Simulation summary

initially clean TiN(100) after adsorption of 5.6 Br atoms per nm² (0.71 nm² cell) was studied in r²SCAN+rVV10 (remark: from a provisional projection), where its mean Br-Ti ICOHP (added Br bonded to 1 Ti) equals -4.30 eV and its mean Br-Ti bond order ICOBI (added Br bonded to 1 Ti) equals 0.96.
Within ωB97M-V//PBE0-D3(BJ), the gas-phase reaction SiH2Br2 → SiH2Br + Br is found to have a bond dissociation enthalpy at 298 K of 380.7 kJ/mol, a Gibbs energy of reaction at 298 K and 1 bar of 339 kJ/mol, a Gibbs energy of reaction at 500 K and 1 bar of 311 kJ/mol and a Gibbs energy of reaction at 700 K and 1 bar of 282 kJ/mol.
Within LAK on r²SCAN geometries, an O atom (bonded to 2 In and 1 Zn; to 3 In and 1 Zn without the defect; 3.07 Å from the defect) at an O vacancy (charge +2; the missing O was bonded to 1 In, 1 Ga and 1 Zn; nearest metals Zn at 2.2 Å, Ga at 3.0 Å, Zn at 3.4 Å, In at 3.4 Å and Zn at 3.4 Å) in low-density amorphous InGaZnO4 (5.24 g/cm³) (remark: such values missed their lab check; a learned potential made the glass; the structure isn't a minimum in HSE06; includes a lasting rearrangement of the glass) is found to have a quadrupole coupling C_Q of ¹⁷O of 4.55 MHz.
Within r²SCAN, S substituting for Co at the coincidence interface of Si-terminated CoSi2(111) with Ru(0001) (most stable site, one solute atom per 0.86 nm², matched at 7:13 surface cells, rotated by 5.2°, Ru strained by 2% and 2%) (remark: an idealized interface, with no sites tried inside the Ru) is found to have a shortest S-Si distance from the solute of 2.35 Å, a Bader charge of the S solute of -1.37 e and a Voronoi volume of the S solute of 16.1 Å³.
the gas-phase reaction BMe2Et → BMe2 + Et was studied in a collision-limit estimate on ωB97M-V//PBE0-D3(BJ) (remark: not checked against measurements), where its log10 of an upper bound on the high-pressure rate constant in s⁻¹ (200 °C) equals -26.7, its log10 of an upper bound on the high-pressure rate constant in s⁻¹ (300 °C) equals -18.5 and its log10 of an upper bound on the high-pressure rate constant in s⁻¹ (400 °C) equals -12.8.
The etch step *OH + *OH → *O + H2O(g) (H2O forming from OH and a neighbouring OH; once the site has reacted with 2 HCl) on MgO(100) (clean surface) (1.41 nm² cell) was studied in RPBE//r²SCAN+rVV10 (remark: not checked against measurements; a higher saddle may lie on the way; the initial surface may have a lower form; the saddle covers only a later part of the step), where its activation barrier equals 1.88 eV.
The removal of one surface atom as GeF4(g) on initially bare Si0.5Ge0.5(100), with buckled dimers (p(2×2)), after adsorbing 4.9 F per nm² (1.23 nm² cell) was studied in HSE06//r²SCAN+rVV10 (remark: not checked against measurements; a rebuilt layer, which a real surface needn't reach; an upper bound; one random arrangement of the alloy), where its removal energy (at the easiest site found, with any ligands taken from the surface) equals 7.81 eV.
Within rev-vdW-DF2, cyclo[CCCH(O)CHCH] adsorbed on Ru(10-11) is found to have a net Bader charge on the adsorbate of -1.13 e, a work function change on adsorption (one adsorbate per 0.93 nm²) of -0.58 eV and a highest harmonic wavenumber of the adsorbate of 3104 cm-1.
Within PBE0-D3(BJ)//ωB97X-D3(BJ), the gas-phase reaction Hf(CH3O)3Cp + Si(NH2)4 → Hf(NHSi(NH2)3)(CH3O)3 + CpH (second reactant: a molecular model of an amino group; surface modeled: silicon nitride) (remark: not checked against measurements; another of the model's groups binds in the highest saddle, which may lie too low) is found to have an activation enthalpy at 298 K (from separated reactants, singlet path) of 43.1 kJ/mol.
the reaction SiBr3* → SiBr2* + Br* on Si-terminated ZrSi2(021) (axes c < a < b) was studied in harmonic transition-state theory on rev-vdW-DF2 (remark: this method missed its lab check on barriers; no saddle was found on the path), where its log10 of the forward rate constant in s⁻¹ (200 °C) equals 11.1, its log10 of the forward rate constant in s⁻¹ (300 °C) equals 11.6, its log10 of the forward rate constant in s⁻¹ (400 °C) equals 11.9 and its log10 of the backward rate constant in s⁻¹ (300 °C, per site at unit coverages) equals 4.3.
Within RPBE//rev-vdW-DF2, CH3NC(CH3)N adsorbed on Ru/Si-terminated CsCl-type RuSi(110) (remark: the same calculation in rev-vdW-DF2 missed its lab check) is found to have a formation energy (against CH4(g), NH3(g) and H2(g)) of 4.85 eV.
hydrolysis of the In–N bond in the InN cluster model In(OH)F(H2O)-NHIn(OH)2(H2O) by H2O in aqueous solution (3 further explicit waters, in pure water, hydrolysis) was studied in ωB97M-V/SMD//B3LYP-D4 (remark: this method missed its lab check; the change with temperature is unreliable; the metal has fewer neighbors than in many solids, so may react far more easily than its film; the metal may hold too few waters; ωB97M-V's barriers on metals are below measured ones; forms with a further bridge, which can be much lower, were left out), where its Gibbs energy barrier at 80 °C (largest rise from the reactants or any minimum reached first) equals 68.0 kJ/mol, its log10 of the Eyring rate per bond in s⁻¹ (80 °C, in pure water) equals 2.8, its Gibbs energy barrier at 160 °C (largest rise from the reactants or any minimum reached first) equals 69.0 kJ/mol and its log10 of the Eyring rate per bond in s⁻¹ (160 °C, in pure water) equals 4.6.
the gas-phase EI fragmentation pathway WF2(OH) + e⁻ → [WF2]⁺ + OH + 2e⁻ was studied in PBE0-D3(BJ)//ωB97X-D3(BJ) (remark: not checked against measurements; a ground state's spin is unsure), where its thermochemical threshold energy at 0 K equals 12.87 eV.
Within RPBE, niobium in Im-3m (in shear on (112) along [-1-11], other stresses relaxed) (remark: the same calculation in r2SCAN missed its lab check) is found to have an ideal shear strength (first peak of the true stress) of 5.98 GPa.
the ligand redistribution MoO2Cl2(g) + Zn(C2H5)2(g) → MoO2(C2H5)Cl(g) + Zn(C2H5)Cl(g) was studied in PW6B95-D3(BJ)//ωB97X-D3(BJ) (remark: not checked against measurements), where its activation enthalpy at 298 K (from separated reactants, singlet path) equals -4.4 kJ/mol.
Within r²SCAN + one-dimensional multiphonon theory with HSE06 coupling, interstitial N in beta-silicon nitride (net spin 1 μB at charge 0 and 0 μB at charge -1, in a metastable form at charge 0) (remark: such values missed their lab check badly, and real capture can be far faster) is found to have a direct multiphonon capture cross-section at 300 K (electron capture at charge 0) of 3e-23 cm².
Pt2CuIn in P4/mmm (r2SCAN structure) was studied in LAK, where its ballistic conductance per area (across the (001) plane) equals 0.584 ×10¹⁵ S/m², its ballistic conductance per area (across the (100) plane) equals 0.444 ×10¹⁵ S/m², its ballistic conductance per area (across the (110) plane) equals 0.451 ×10¹⁵ S/m², its ballistic conductance per area (across the (101) plane) equals 0.543 ×10¹⁵ S/m² and its ballistic conductance per area (across the (111) plane) equals 0.520 ×10¹⁵ S/m².
Zn on In's site in In3AlAs4 in P-43m (an ordered alloy) was studied in DD-RSH-CAM, where its distance from the Zn atom to its nearest neighbour, As (charge -1) equals 2.49 Å and its displacement of the Zn atom from the lattice site (charge -1) equals 0.01 Å.
The reaction Hf-O + HBr → Hf-Br + H-O of one molecule with one Hf-O bond in non-crystalline HfO2 (at one 1.92 Å bond picked for a low transition state, with the attacked Hf bonded to 7 O, and the leaving O to 2 Hf at an angle of 113° to the bond, in the product) was studied in r²SCAN+rVV10 (remark: a learned potential made the glass; other bonds change too; the molecule falls apart with no barrier; the attacked bond doesn't fully break), where its Bader charge of the attacked Hf equals 2.61 e, its Bader charge of the leaving O equals -1.31 e, its Bader charge of the molecule's Br equals -0.60 e and its Bader charge of the transferred H equals 0.62 e.
NO-adsorbed α-cristobalite SiO2 (101) surface, 4.9 single silanol groups/nm² (coverage 0.61 per nm², intact) was studied in r²SCAN+rVV10, where its shortest hydrogen bond (O-H···N, from the surface's H to the acceptor) equals 2.22 Å and its largest change in N-O bond length on adsorption equals -0.002 Å.
unsupported defect-free hexagonal BL SiO2 carrying a single xenon atom was studied in RPBE-D3(0) on r²SCAN+rVV10 geometries (remark: r2SCAN+rVV10 missed its lab check on the few such cases measured; partly strain, at r2SCAN+rVV10's lattice constant), where its energy relative to the free gas (at the transition state for passing through) equals 3.56 eV, its barrier to pass through the sheet from its physisorption well equals 3.72 eV and its barrier from its well within the opening to the highest point of its way through equals 2.31 eV.
Within PBEsol on HSE06 geometries, a H–vacancy defect pair (H_i–V_Si) in 4H-silicon carbide (4H polytype, charge 0, spin 3/2, on the hexagonal site of Si, about C3v symmetry, nucleus: Si with 4 C at 1.84 to 1.89 Å, 1.84 Å from the atom with the most spin, mean of 6 alike) (remark: a state with opposed spins is lower; not HSE06's ground state) is found to have a net spin on the atom (in its Voronoi cell) of 0.015 electrons.
Within scalar-relativistic Hartree-Fock, an isolated system of two neutral silicon atoms (lowest electronic state found, head-on collision, by centre-of-mass energy) (remark: not checked against measurements) is found to have a distance of closest approach (at 1000 eV) of 0.3929 Å and a distance of closest approach (at 3000 eV) of 0.2389 Å.
Within r²SCAN + Landauer transport, Zn at the Σ5 [001] symmetric tilt grain boundary with (210) boundary plane in fcc Cu (substituting for Cu, 1.17 solute atoms per nm²) (remark: this method missed its lab check on pure metals' clean boundaries; may not be converged) is found to have a specific resistance added to the clean boundary's of -0.010 fΩ m², a specific resistance of 0.131 fΩ m², a mean electron reflection probability of 13.2 % and a Landauer conductance per area of 1.004 ×10¹⁵ S/m².
*NH3 + *I → *NH2 + *HI on the mixed Al/Sc-terminated Al3Sc(111) surface was studied in RPBE//rev-vdW-DF2, where its activation barrier from the separately adsorbed reactants equals 1.74 eV.
The reaction SiH2Cl2(g) → SiHCl2* + H* (dissociative adsorption) at the two atoms of one dimer (bare Ge and bare Ge) on clean (001) surface of germanium with 2×1 periodicity (2.56 nm² cell) was studied in r²SCAN+rVV10, where its length of the new Si-Ge bond in the product equals 2.36 Å and its length of the new H-Ge bond in the product equals 1.54 Å.
the gas-phase EI fragmentation pathway Co(SiCl3)(CO)2 + e⁻ → [Co(CO)2]⁺ + SiCl3 + 2e⁻ was studied in r²SCAN-D4//ωB97X-D3(BJ) (remark: not checked against measurements; a ground state's spin is unsure), where its thermochemical threshold energy at 0 K equals 9.40 eV.
A Si atom (in Cl3Si; bonded to 3 Cl, and to O of the surface) of reacted Si2Cl6 (split into Cl2Si (on Ir and O), Cl3OSi (with O from the slab, on Ir) and Cl (on Ir)) on 0.25 ML O(fcc)/Ir(111)-(2×2) (coverage 0.98 per nm²) was studied in PBEsol ΔSCF on r²SCAN+rVV10 geometries (remark: its lab check passed, but had no case like this; other products may be lower), where its core-level Si 2p3/2 binding energy (from the Fermi level, calibrated to one measured line) equals 102.84 eV.
Within CCSD(T)//PBE0-D3(BJ), the gas-phase reaction CH3CH(CH3)NH2 → CH3CHNH2 + CH3 is found to have a reaction enthalpy at 298 K of 346.1 kJ/mol.
Within r²SCAN+rVV10//rev-vdW-DF2, Mo(HCl)(NH2)Cl2 adsorbed on Mo/N-terminated β-Mo2N(001) (remark: the same calculation in rev-vdW-DF2 missed its lab check; some starts fell apart, so it may be short-lived) is found to have a formation energy (against Mo(s), HCl(g), NH3(g) and H2(g)) of -4.82 eV.
near-interface H interstitial in GeO2/Ge(001) (3.7 Å into the amorphous GeO2 from interface 1, bonded to 1 O at charge +1, bonded to 1 O at charge -1, Fermi level at the VBM of Ge, against H2 molecules) was studied in HSE06 (remark: one site in one model; the H stays a proton, with its electrons on the stack's own atoms; not checked against measurements), where its formation energy (charge 0) equals 0.73 eV and its formation energy (charge -1) equals 1.44 eV.
Within r²SCAN, an O vacancy whose neighbors include 2 N in place of 2 O, near the interface of a-Al2O3 on a-In3GaZn2O8 (0.4 Å into the amorphous Al2O3 from interface 1) (remark: one site in one model; shallow levels aren't counted; a broken-symmetry spin state) is found to have a stable charge with the Fermi level at the VBM of amorphous In3GaZn2O8 of 2 e and a stable charge with the Fermi level at the CBM of amorphous In3GaZn2O8 of 0.00 e.